Calculated properties

DFT (r2SCAN) gives double perovskite La2MgPtO6 an ω_max of 682 1/cm, a highest longitudinal-optic mode frequency at the Brillouin zone centre of 676 1/cm, a mean phonon frequency of 327 1/cm, a Debye temperature θD from the average phonon frequency of 627 K, a largest phonon band gap of 55 1/cm and an energy of zero-point lattice vibrations of 60.8 meV/atom. DFT (r2SCAN) predicts that monoclinic Li8Bi2PdO10 (C2/m, monoclinic) has an ω_max of 707 1/cm, a highest longitudinal-optic mode frequency at the Brillouin zone centre of 707 1/cm, a mean phonon frequency of 340 1/cm, a Debye temperature θD from the average phonon frequency of 653 K, a largest phonon band gap of 0 1/cm and an energy of zero-point lattice vibrations of 63.3 meV/atom. r2SCAN+rVV10 predicts that orthorhombic Ca2SiSe4 (Ama2, orthorhombic) has an ω_max of 447 1/cm, a highest longitudinal-optic mode frequency at the Brillouin zone centre of 444 1/cm, a mean phonon frequency of 174 1/cm, a Debye temperature θD from the average phonon frequency of 334 K, a largest phonon band gap of 138 1/cm and an energy of zero-point lattice vibrations of 32.4 meV/atom. DFT (r2SCAN) gives rhombohedral samarium(III) formate (R3m, rhombohedral) an ω_max of 3053 1/cm, a mean phonon frequency of 833 1/cm, a Debye temperature θD from the average phonon frequency of 1598 K, a largest phonon band gap of 1349 1/cm, an energy of zero-point lattice vibrations of 155.0 meV/atom and a cv at 298 K of 0.612 J/(g K). r2SCAN+rVV10 gives rhombohedral Cs2LiScCl6 (R-3m, rhombohedral) an ω_max of 366 1/cm, a highest longitudinal-optic mode frequency at the Brillouin zone centre of 366 1/cm, a mean phonon frequency of 150 1/cm, a Debye temperature θD from the average phonon frequency of 287 K, a largest phonon band gap of 10 1/cm and an energy of zero-point lattice vibrations of 27.9 meV/atom. r2SCAN+rVV10 predicts that monoclinic Cu2HgSiTe3Se (Cm, monoclinic) (remark: may be too low, without LO-TO splitting) has an ω_max of 386 1/cm. DFT (r2SCAN) predicts that pyrochlore Tm2Ru2O7 (remark: may be too low, without LO-TO splitting) has an ω_max of 736 1/cm. DFT (r2SCAN) gives orthorhombic YPtGe (Pnma, orthorhombic) an ω_max of 240 1/cm, a mean phonon frequency of 133 1/cm, a Debye temperature θD from the average phonon frequency of 256 K, a largest phonon band gap of 8 1/cm, an energy of zero-point lattice vibrations of 24.8 meV/atom and a cv at 298 K of 0.202 J/(g K). r2SCAN+U gives 2H delafossite cuprous chromite an ω_max of 753 1/cm, a mean phonon frequency of 377 1/cm, a Debye temperature θD from the average phonon frequency of 724 K, a largest phonon band gap of 11 1/cm, an energy of zero-point lattice vibrations of 70.2 meV/atom and a cv at 298 K of 0.501 J/(g K). DFT (r2SCAN) predicts that tetragonal CuMg2F6 (P42/mnm, tetragonal) has an ω_max of 609 1/cm and a highest longitudinal-optic mode frequency at the Brillouin zone centre of 609 1/cm. DFT (r2SCAN) gives orthorhombic BiMnS2Cl (Pnma, orthorhombic) an ω_max of 318 1/cm, a highest longitudinal-optic mode frequency at the Brillouin zone centre of 318 1/cm, a mean phonon frequency of 162 1/cm, a Debye temperature θD from the average phonon frequency of 310 K, a largest phonon band gap of 0 1/cm and an energy of zero-point lattice vibrations of 30.1 meV/atom. r2SCAN+rVV10 gives triclinic CuC6O4N8H4 (P-1, triclinic) an ω_max of 3235 1/cm, a highest longitudinal-optic mode frequency at the Brillouin zone centre of 3234 1/cm, a mean phonon frequency of 858 1/cm, a Debye temperature θD from the average phonon frequency of 1646 K, a largest phonon band gap of 897 1/cm and an energy of zero-point lattice vibrations of 159.6 meV/atom. DFT (r2SCAN) gives SrNbO3 (Pnma) (remark: may be too low, without LO-TO splitting) an ω_max of 727 1/cm. r2SCAN+U+rVV10 gives orthorhombic dichromium pentoxide (Pmmn, orthorhombic) an ω_max of 1118 1/cm, a highest longitudinal-optic mode frequency at the Brillouin zone centre of 1117 1/cm, a mean phonon frequency of 441 1/cm, a Debye temperature θD from the average phonon frequency of 846 K, a largest phonon band gap of 161 1/cm and an energy of zero-point lattice vibrations of 82.0 meV/atom. DFT (r2SCAN) gives Ag3SbS3 (P21/c) an ω_max of 346 1/cm, a highest longitudinal-optic mode frequency at the Brillouin zone centre of 346 1/cm, a mean phonon frequency of 146 1/cm, a Debye temperature θD from the average phonon frequency of 280 K, a largest phonon band gap of 39 1/cm and an energy of zero-point lattice vibrations of 27.2 meV/atom. r2SCAN+rVV10 gives orthorhombic CsEuSiS4 (P212121, orthorhombic) (remark: may be too low, without LO-TO splitting) an ω_max of 543 1/cm. DFT (r2SCAN) predicts that orthorhombic rubidium peroxide (Immm, orthorhombic) has an ω_max of 828 1/cm, a mean phonon frequency of 203 1/cm, a Debye temperature θD from the average phonon frequency of 389 K, a largest phonon band gap of 524 1/cm, an energy of zero-point lattice vibrations of 37.7 meV/atom and a cv at 298 K of 0.441 J/(g K). DFT (r2SCAN) predicts that Zr(C2O4)(OH)2 (C2/c) has an ω_max of 3598 1/cm, a highest longitudinal-optic mode frequency at the Brillouin zone centre of 3598 1/cm, a mean phonon frequency of 775 1/cm, a Debye temperature θD from the average phonon frequency of 1487 K, a largest phonon band gap of 1757 1/cm and an energy of zero-point lattice vibrations of 144.2 meV/atom. DFT (r2SCAN) gives orthorhombic CuRhSnS4 (Imma, orthorhombic) an ω_max of 386 1/cm, a mean phonon frequency of 229 1/cm, a Debye temperature θD from the average phonon frequency of 439 K, a largest phonon band gap of 0 1/cm, an energy of zero-point lattice vibrations of 42.6 meV/atom and a cv at 298 K of 0.376 J/(g K). DFT (r2SCAN) predicts that Mg2ZnSb2 (Ibam) (remark: may be too low, without LO-TO splitting) has an ω_max of 246 1/cm. DFT (r2SCAN) predicts that trigonal MgInAlF6 (P312, trigonal) has an ω_max of 684 1/cm, a highest longitudinal-optic mode frequency at the Brillouin zone centre of 683 1/cm, a mean phonon frequency of 304 1/cm, a Debye temperature θD from the average phonon frequency of 582 K, a largest phonon band gap of 30 1/cm and an energy of zero-point lattice vibrations of 56.5 meV/atom. DFT (r2SCAN) gives rhombohedral Sc2SiS (R-3m, rhombohedral) an ω_max of 391 1/cm, a mean phonon frequency of 234 1/cm, a Debye temperature θD from the average phonon frequency of 449 K, a largest phonon band gap of 0 1/cm, an energy of zero-point lattice vibrations of 43.5 meV/atom and a cv at 298 K of 0.594 J/(g K). DFT (r2SCAN) predicts that cubic TiMnIrSn (F-43m, cubic) has an ω_max of 252 1/cm, a mean phonon frequency of 153 1/cm, a Debye temperature θD from the average phonon frequency of 293 K, a largest phonon band gap of 0 1/cm, an energy of zero-point lattice vibrations of 28.4 meV/atom and a cv at 298 K of 0.229 J/(g K). DFT (r2SCAN) gives rhombohedral Ca2LaNbO6 (R3, rhombohedral) an ω_max of 728 1/cm, a highest longitudinal-optic mode frequency at the Brillouin zone centre of 728 1/cm, a mean phonon frequency of 315 1/cm, a Debye temperature θD from the average phonon frequency of 603 K, a largest phonon band gap of 82 1/cm and an energy of zero-point lattice vibrations of 58.5 meV/atom. DFT (r2SCAN) gives TiNiGe (Pnma) (remark: may be too low, without LO-TO splitting) an ω_max of 319 1/cm. r2SCAN+rVV10 predicts that orthorhombic SrCaMgSbP (Cmc21, orthorhombic) has an ω_max of 346 1/cm, a highest longitudinal-optic mode frequency at the Brillouin zone centre of 346 1/cm, a mean phonon frequency of 168 1/cm, a Debye temperature θD from the average phonon frequency of 323 K, a largest phonon band gap of 0 1/cm and an energy of zero-point lattice vibrations of 31.3 meV/atom. DFT (r2SCAN) gives orthorhombic potassium trithionate (Pnma, orthorhombic) an ω_max of 1273 1/cm, a highest longitudinal-optic mode frequency at the Brillouin zone centre of 1271 1/cm, a mean phonon frequency of 416 1/cm, a Debye temperature θD from the average phonon frequency of 799 K, a largest phonon band gap of 339 1/cm and an energy of zero-point lattice vibrations of 77.4 meV/atom. DFT (r2SCAN) predicts that LiCa4B3N6 (Im-3m) has an ω_max of 1817 1/cm, a highest longitudinal-optic mode frequency at the Brillouin zone centre of 1795 1/cm, a mean phonon frequency of 467 1/cm, a Debye temperature θD from the average phonon frequency of 895 K, a largest phonon band gap of 656 1/cm and an energy of zero-point lattice vibrations of 86.8 meV/atom. DFT (r2SCAN) predicts that monoclinic CuMg2O3 (C2/m, monoclinic) has an ω_max of 681 1/cm, a mean phonon frequency of 358 1/cm, a Debye temperature θD from the average phonon frequency of 688 K, a largest phonon band gap of 0 1/cm, an energy of zero-point lattice vibrations of 66.7 meV/atom and a cv at 298 K of 0.721 J/(g K). DFT (r2SCAN) predicts that monoclinic CuIn5S8 (C2, monoclinic) has an ω_max of 355 1/cm, a highest longitudinal-optic mode frequency at the Brillouin zone centre of 355 1/cm, a mean phonon frequency of 191 1/cm, a Debye temperature θD from the average phonon frequency of 367 K, a largest phonon band gap of 58 1/cm and an energy of zero-point lattice vibrations of 35.6 meV/atom. r2SCAN+rVV10 predicts that cubic Pb3SnTe4 (Pm-3m, cubic) (remark: has imaginary modes; may be too low, without LO-TO splitting) has an ω_max of 113 1/cm. DFT (r2SCAN) predicts that tetragonal ordered Mg0.5Zn0.5S (P-4m2, tetragonal) has an ω_max of 424 1/cm, a highest longitudinal-optic mode frequency at the Brillouin zone centre of 423 1/cm, a mean phonon frequency of 231 1/cm, a Debye temperature θD from the average phonon frequency of 444 K, a largest phonon band gap of 17 1/cm and an energy of zero-point lattice vibrations of 43.0 meV/atom.